Calculated properties

Si(100)-(2×1)-H phase with all dimers doubly occupied as H–Si–Si–H, gain peak (mostly the symmetric C-H stretch of CH3 bonded to C) in the infrared difference spectrum (after less before, reacting groups only, field normal to the surface, 20 cm-1 line width) of the step Si-H* + Hf(NEt2)4 → Si-Hf(NEt2)3* + HNEt2, 1.2 nm² surface cell / r2SCAN+rVV10 (remark: the product may have lower forms) / harmonic vibrational frequency: 3019 1/cm
2H-WSe₂ (space group P63/mmc) with Br replacing 1% of the Se atoms (3.2×10²⁰ cm⁻³), bulk layered material, ordered neutral dopants, lattice constants fixed at pristine r2SCAN+rVV10 values, SOC neglected / r2SCAN on r2SCAN+rVV10 geometries (remark: not checked against measurements) / EF − EC (rigid-band approximation, undoped host at the same electron concentration): 0.100 eV / rigid-band DOS at EF of the host at the same n-type carrier concentration: 5.1e+21 per eV per cm³
bare Pt(111) slab, recoil ejection of Pt from the surface, one run with a 10.52 eV kick on the outermost Pt, bonded to the surface by 9 Pt-Pt bonds, 25° from the outward normal at a random open azimuth, 0.80 nm² surface cell at 0 K / r2SCAN molecular dynamics / restoring force on Pt at 163.2 fs: 1.70 eV/Å / restoring force on Pt at 206.59 fs: 0.92 eV/Å / restoring force on Pt at 263.84 fs: 0.38 eV/Å
solution-phase reaction NH₂OH + SiH(OH)(SiH₃)₂ → Si(OH)(ONH₂)(SiH₃)₂ + H₂ (solvent: water), 1 M undissociated species in pure water, implicit solvent only / r2SCAN-D4/SMD//B3LYP-D4 (remark: checked against only a few measurements) / ΔrG(25 °C): -69.4 kJ mol⁻¹
the reaction Si2H6* → SiH3SiH2* + H* on Ru(0001) precovered with 2.5 acac per nm², 1.59 nm² cell, acac: acetylacetonate / rev-vdW-DF2 (remark: this method missed its lab check on clean surfaces' barriers; an adsorbate has partly split; an adsorbed state may be short-lived; it may split as it lands) / forward activation barrier from the adsorbed reactant: 0.07 eV
C_Si–F complex near the interface between SiO₂ and the polar faces of 4H-SiC, interface 1 (SiO₂ on the silicon face, (0001), of 4H-SiC), 3.2 Å into the 4H-SiC / DFT-HSE06 (remark: one site in one model; its depth differs with its charge; not checked against measurements) / reaction energy ΔE for passivation with F₂ molecules as the atom reservoir (ΔE < 0 if exothermic, EF at midgap in 4H-SiC): -0.14 eV / passivation energy E_pass (HF in, 1/2 H₂ out, negative = exothermic) at midgap Fermi level of 4H-SiC: 2.76 eV
O_i at the a-SiO₂/a-InGaZnO₄ interface (model no. 2), depth 1.9 Å in a-SiO₂ from interface 2, 1 O bonds at charge +1, 1 In + 1 Si bonds at charge -2, Fermi level at the a-InGaZnO₄ valence-band maximum, referenced to O₂ molecules / HISS (remark: one site in one model; not checked against measurements) / defect formation energy E_f for q = +1: -0.44 eV / defect formation energy E_f for q = 0: 1.56 eV
wurtzite AlN (space group P63mc), C on N's site next to Mg on Al's site, charge -1, spin 1/2, about C3v symmetry, nucleus: Al with 4 N at 1.90 to 1.93 Å, 2.82 Å from the atom with the most spin / PBEsol on HSE06 geometries / aluminum-27 nuclear quadrupole coupling eQV_zz/h: 3.89 MHz / Voronoi spin population of the atom: 0.006 electrons
Sc-doped, O-deficient tetragonal ZrO₂ (P42/nmc) with Sc on 12.5% of cation sites and compensating vacancies on 3.12% of O sites, epitaxial constraint: polar phase (001), biaxial strain 0%, orientation of lowest energy for this phase, 1 SQS, Zr₂₈Sc₄O₆₂ / DFT-r2SCAN (remark: the same calculation in r2SCAN+rVV10 missed its lab check) / mean static dielectric constant at fixed strain: 39.3 / static permittivity normal to the film at fixed strain, with its fourfold axis in the film's plane: 47.8 / smallest principal value of εr^S (static): 20.3 / intermediate principal value of the clamped static dielectric tensor: 43.7 / highest principal static relative permittivity at constant strain: 53.9
hydroxylated wurtzite ZnO(0001), with 5.6 bridging OH per nm², surface O atom (bonded to 3 Zn, and to In of the adsorbate; 0.1 Å below the adsorbate-free surface's top heavy atom) beside the adsorbed product of the step O-H* + InEt3 → O-InEt2* + C2H6, coverage 0.92 per nm² / r2SCAN+rVV10 (remark: the slab has an unscreened polarization field; the product may have lower forms) / shortest O–Zn bond length: 2.04 Å / largest bond length d(O–Zn): 2.17 Å / interatomic distance of the O-In bond (substrate to adsorbate): 2.12 Å
gas-phase protolysis Nb((CH3)3CN)(N(CH3)2)3 + CH3OH → Nb((CH3)3CN)(N(CH3)2)2(CH3O) + HN(CH3)2 / ωB97X-D3(BJ) / d(Nb–O) of the new bond in the first product: 1.92 Å / BO_Mayer(Nb–O) of the new bond in product 1: 0.83 / partial atomic charge (Hirshfeld) on Nb in product 1: 0.81 e / length of the new hydrogen–nitrogen bond in the second reaction product: 1.01 Å / Mayer bond order between the newly bonded H and N atoms in the second product: 0.98
tetragonal Ru₂Al₃ (space group #139), N at a vacancy of Ru near Ru on Al's site, replacing one 2a Al atom / RPBE (remark: not checked against measurements) / formation energy relative to that of off-center N on Al's site, at the 2a Al site: -0.26 eV
gas-phase dissociative electron attachment e⁻ + TeCl(OSiMe3) → Te(OSiMe3) + Cl⁻ / ωB97M-V//ωB97X-D3(BJ) (remark: not checked against measurements) / thermochemical threshold at 0 K: -0.90 eV
the reaction N2H4* → NH2NH* + H* on Ir(111) precovered with 7.8 Cl per nm², 1.03 nm² cell / harmonic transition-state theory on rev-vdW-DF2 (remark: this method missed its lab check on clean surfaces' barriers; the layer rearranges into a higher form than its reference, and a lower one may exist; the barrier may be too high, as the path starts above the reactants' lowest state; the search may have missed a lower arrangement of the layer) / base-10 logarithm of the forward reaction rate constant in s⁻¹ at 200 °C: -2.5 / base-10 logarithm of the forward reaction rate constant in s⁻¹ at 300 °C: 0.3 / base-10 logarithm of the forward reaction rate constant in s⁻¹ at 400 °C: 2.3
gaseous ZnCpMe, name: (cyclopentadienyl)(methyl)zinc / CCSD(T)//ωB97X-D3(BJ) (remark: not checked against measurements) / IE_v: 8.67 eV / AIE (cation rearranges): 8.37 eV
cubic Cu (space group #225), randomly distributed Hf_Cu substitutional defects, concentration of 2.9 per 100 host sites / DFT-PBEsol / minimum Hf–Hf nearest-neighbor distance: 2.85 Å / shortest Hf–Cu distance: 2.51 Å / minimum Cu–Cu nearest-neighbor distance: 2.42 Å
hexagonal Ta₅N₆ (space group #193), silver on the nitrogen site / RPBE on r2SCAN geometries (remark: not checked against measurements) / E_sol(Ag) vs. bulk Ag and N₂: 4.61 eV
amorphous Ga-Zn oxide (Ga:Zn = 1:5), Zn atom (bonded to 4 O at 1.90 to 2.00 Å), defect-free, quenched sample 7 / r2SCAN with semicore states (remark: such values missed their lab check; a learned potential made the glass) / nuclear quadrupole coupling constant C_Q of ⁶⁷Zn: -12.7 MHz
clean AlAs(001)-c(4×4)β, reaction Sb2(g) → Sb2* (adsorption of a growth species), 1.28 nm² cell / r2SCAN+rVV10 (remark: not checked against measurements; a bond of the slab itself opens; includes a rearrangement of the surface) / adsorption energy, negative values indicate binding: -2.01 eV
metal-ferroelectric-metal stack of (111)-oriented Pca2_1 Hf₀.₅Zr₀.₅O₂ and Rh(111) electrodes at zero bias, 6 cation planes thick, ordered alloy, fcc Rh strained to fit the film, abrupt single-domain model, polarization counted from cubic fluorite, with 1/2 F added for each outermost cation at its top interface, polarized toward the top interface / TASK on r2SCAN+rVV10 geometries (remark: the same calculation in HSE06 missed its lab check; rough, as the potential in the film isn't linear; the film became distorted at an interface) / electron barrier Φe at the interface with negative bound polarization charge: 2.66 eV / electron barrier height for polarization directed toward the interface: 2.95 eV / hole barrier height for polarization directed away from the interface: 2.74 eV / hole barrier height for polarization directed toward the interface: 2.45 eV
Si₀.₅Ge₀.₅(100)-(2×1):H (one H per dimer atom), etch step H2O2(g) → H2O (near the surface, with no covalent bond to it) + O (on the site's neighbour Si and a further Ge), with the surface's Si-Ge parted (the first reaction of H2O2 near the Si-Si back bond of (*Ge)(*GeH)(*Si)SiH), near the site: one Si that starts bonded to Si at 2.36, Si at 2.36, Si at 2.39 and Ge at 2.41 Å, 1.22 nm² cell / HSE06-D3(BJ)//r2SCAN+rVV10 (remark: r2SCAN+rVV10 missed its lab check on barriers; another bond may react more easily; one random arrangement of the alloy) / activation barrier relative to the adsorbed reactants: 1.12 eV / E(TS) − E(separated reactants): 0.85 eV / Ea (reverse): 4.91 eV / Ea,overall (largest value of later-state energy minus earlier-state energy): 1.12 eV
HfZrO4 (space group Pc), Al on Zr's site next to Sc on Hf's site, polar orthorhombic phase, Hf and Zr in alternate (001) planes, charge -1, spin 1/2, about C1 symmetry, nucleus: Hf with 7 O at 2.02 to 2.28 Å, 3.22 Å from the atom with the most spin / DFT-HSE06 (remark: this charge is never the stable one; the isotropic part lacks core polarization) / ¹⁷⁷Hf isotropic hyperfine parameter a_iso: -2.34 MHz / dipolar ¹⁷⁷Hf hyperfine coupling constant T (A∥ = a_iso + 2T): 0.05 MHz
perovskite-type SrTiO₃/CaTiO₃ superlattice with (110) interfaces, 3 and 1 cation planes in turn, stress-free, space group Pnc2, pseudocubic axes a ≤ b, single domain at 0 K and fixed strain / r2SCAN+rVV10 with PBEsol's Born charges and ε∞ (remark: this method missed its lab check; a very soft mode makes the permittivity uncertain normal to the layers; the cell is polar, so this may be a frozen ferroelectric's response; omits the quantum motion that keeps real SrTiO3 non-polar) / lowest principal static dielectric constant: 92.6 / intermediate principal static dielectric constant: 374 / highest principal value of the static permittivity tensor: 474
splitting of SiH₂SiH₂SiH₂* into SiH₂SiH₂* and SiH₂* on the Mo₅Si₃(110) surface with silicon as the outermost layer / harmonic transition-state theory on r2SCAN+rVV10//rev-vdW-DF2 (remark: the same calculation in rev-vdW-DF2 missed its lab check on barriers; the saddle has no imaginary mode on a rigid slab) / base-10 logarithm of the forward reaction rate constant in s⁻¹ at 200 °C: 4.9 / base-10 logarithm of the forward reaction rate constant in s⁻¹ at 300 °C: 6.2 / base-10 logarithm of the forward reaction rate constant in s⁻¹ at 400 °C: 7.2 / 300 °C reverse rate constant per site at unit coverages, log10(k/s⁻¹): 7.5